| formula | symmetry | functional | result |
|---|---|---|---|
| NiAs-type magnesium sulphide | - | Boltzmann equation in r2SCAN+rVV10 | relative coherence contribution to the lattice thermal conductivity at 300 K (BTE, r2SCAN) 2.45 %; ratio of largest to smallest principal lattice thermal conductivity at 300 K from the phonon Boltzmann equation at the r²SCAN level 1.16; smallest principal value of the lattice thermal conductivity tensor at 300 K from r²SCAN with van der Waals interactions 9.80 W/(m K); r2SCAN Boltzmann-equation mean phonon linewidth relative to frequency at 300 K 1.45 %; directionally averaged lattice thermal conductivity κ_L at 300 K from the r2SCAN phonon BTE 10.29 W/(m K) |
| Gd2HfO5 (gadolinium hafnium oxide) | Cmcm | Boltzmann equation in the hybrid HSE06 | off-diagonal fraction κ_OD/κ_L at 300 K from phonon Boltzmann transport at the HSE06 level 3.47 %; average fractional linewidth Γ/ω at T = 300 K from the HSE06 phonon BTE 1.84 % |
| CuIn5S8 (copper indium sulfide) | F-43m | DFT-r2SCAN | volume per atom 22.1 A^3/atom |
| Cu2CdTiSe4 (copper cadmium titanium selenide) | I-42m | DFT-HSE06 | calculated energy gap 1.47 eV |